According to HSE06 hybrid DFT, Zr_Si in α-quartz silicon dioxide (charge -1, spin 1/2, about C2 symmetry, nucleus: O with 2 Si at 1.61 to 1.62 Å, 3.52 Å from the atom with the most spin, mean of 2 alike) (remark: a lower, rearranged state exists) has a ¹⁷O HFC principal value A_ii (lowest in magnitude) of -9.78 MHz, an intermediate-magnitude principal value of the ¹⁷O hyperfine tensor of -9.82 MHz, a ¹⁷O principal hyperfine coupling constant (largest in magnitude) of -11.5 MHz and a core contribution to the ¹⁷O Fermi contact term of 0.11 MHz.
At the HSE06 hybrid DFT level, C_O in ferroelectric orthorhombic hafnium dioxide (charge -1, spin 1/2, on the O site with 4 Hf at a mean 2.18 Å, about C1 symmetry, nucleus: O with 3 Hf at 2.09 to 2.12 Å, 4.26 Å from the atom with the most spin) (remark: the electron may be partly the host's own) shows a ¹⁷O HFC principal value A_ii (lowest in magnitude) of -7.20 MHz, an intermediate-magnitude principal value of the ¹⁷O hyperfine tensor of -7.26 MHz, a ¹⁷O principal hyperfine coupling constant (largest in magnitude) of -15.2 MHz and a core contribution to the ¹⁷O Fermi contact term of 2.08 MHz.
According to HSE06 hybrid DFT, a nearest-neighbor v_O–v_O pair in α-aluminium oxide (charge -1, spin 1/2, about Ci symmetry, nucleus: O with 4 Al at 1.85 to 2.01 Å, 3.2 Å from the atom with the most spin, mean of 2 alike) has a ¹⁷O HFC principal value A_ii (lowest in magnitude) of -27.4 MHz, an intermediate-magnitude principal value of the ¹⁷O hyperfine tensor of -27.4 MHz, a ¹⁷O principal hyperfine coupling constant (largest in magnitude) of -37.3 MHz and a core contribution to the ¹⁷O Fermi contact term of 2.11 MHz.